Calculated properties

## pentamolybdenum trisilicide [#140], structure type W5Si3, shear plane (110), shear direction [001], other σij = 0
DFT-r2SCAN results
length of the most stretched Mo–Si bond at 0% shear strain: 2.587 Å
length of the most stretched Mo–Si bond at 1.4% shear strain: 2.602 Å
length of the most stretched Mo–Si bond at 3.5% shear strain: 2.625 Å
length of the most stretched Mo–Si bond at 7% shear strain: 2.669 Å
length of the most stretched Mo–Si bond at 10.5% shear strain: 2.721 Å
length of the most stretched Mo–Si bond at 14% shear strain: 2.784 Å

## Mo3Si [Pm-3n], Cr3Si-type structure, in tension along [111], other stresses relaxed
DFT-r2SCAN results
separation of the molybdenum–silicon neighbours most extended by the load at 0% applied tensile strain: 2.731 Å
separation of the molybdenum–silicon neighbours most extended by the load at 1% applied tensile strain: 2.745 Å
separation of the molybdenum–silicon neighbours most extended by the load at 2.5% applied tensile strain: 2.766 Å
separation of the molybdenum–silicon neighbours most extended by the load at 5% applied tensile strain: 2.802 Å
separation of the molybdenum–silicon neighbours most extended by the load at 7.5% applied tensile strain: 2.839 Å
separation of the molybdenum–silicon neighbours most extended by the load at 10% applied tensile strain: 2.876 Å